At the r2SCAN meta-GGA level, Rh₂Pd₂SbAs in P4mm shows a DOS within ~0.2 eV of EF of 0.149 states/eV per atom.
According to MACE-MPA-0 (machine-learned potential), NbAg₅ in P4/mmm has a G_VRH of 23.03 GPa, a Hill Young's modulus EH of 63.94 GPa, an elastic modulus C11 of 159.8 GPa, an elastic modulus C12 of 54.34 GPa, an elastic modulus C13 of 78.36 GPa and an elastic modulus C33 of 119.0 GPa.
According to PET-OMat-S (machine-learned potential), V₂FeCo₃ in C2 has a K0 of 175 GPa.
At the PET-OMAD-S (machine-learned potential) level, ordered Ta₀.₅Nb₀.₅W₃ in Amm2 shows a G_VRH of 99.50 GPa, a Hill Young's modulus EH of 264.9 GPa, a frequency of the highest optical mode at Γ in the computed cell of 237.2 cm^-1, an energy relative to the ordered P4/mmm structure of 0.024 meV per atom, a Voigt-Reuss-Hill Poisson ratio ν_VRH of 0.331 and a polycrystalline longitudinal sound velocity of 4.712 km s⁻¹.
At the r2SCAN meta-GGA level, Hf₂CrNi in P4/mmm shows a K0 of 137 GPa.
According to DFT (PBEsol), NbMoF₆ in Fm-3m has a formation energy per atom of -2.41 eV atom⁻¹.
At the r2SCAN meta-GGA level, HfSc₂PdCu₂Zn₃ in Amm2 ((001) plane strained biaxially by +1.5%) shows a distance from Sc to its farthest first-shell neighbor of 3.452 Å and a lattice strain Δd/d0 of the (001) planes of -1.842 %.
Measurements on Ti3Cu4 (I4/mmm) find a = 3.126 Å (Ti3Cu4 type). According to r2SCAN meta-GGA, Ti₃Cu₄ in I4/mmm has an a-axis length of 3.117 Å, a lattice parameter c of 19.83 Å, a ρ of 6.860 g/cc and an average nearest-neighbor distance of 2.576 Å.
At the PET-OMat-S (machine-learned potential) level, In₅GaAs₃Sb₃ in Pmm2 shows a Debye temperature from elastic constants of 210.5 K.
According to r2SCAN meta-GGA, TaZn3 in P-6m2 has a Debye temperature from elastic constants of 276.7 K.
According to MVS, LaSeI in Pnma has a calculated min. direct gap of 3.566 eV.
At the DFT (PBEsol) level, CuIn3As2Se2 in P-4m2 shows a formation energy per atom of -0.29 eV atom⁻¹.
According to r2SCAN meta-GGA, RbNaAg2Te2 in P-3m1 has a formation energy per atom of -0.72 eV atom⁻¹.
At the r2SCAN meta-GGA level, TlAu₂PO₄ in I-42m shows a direction-averaged hole mass mh (harmonic mean) of 1.104 mₑ and a median of the energy distribution of optical transitions of 5.926 eV.
At the optB88-vdW level, CoNiV₄Se₈ in P-1 (under 10 GPa pressure) shows a DOS within ~0.4 eV of EF of 0.696 states/eV per atom.
At the HSE03 level, Sn2Zr2S7Se in P3m1 shows a calculated bandgap of 1.01 eV.